At the PBE+D3(BJ) level, S$_{2}$Se$_{6}$Sn$_{3}$Ti (space group P3m1, #156) (under an applied pressure of 1.5 GPa) shows a volume change of -4.022 %.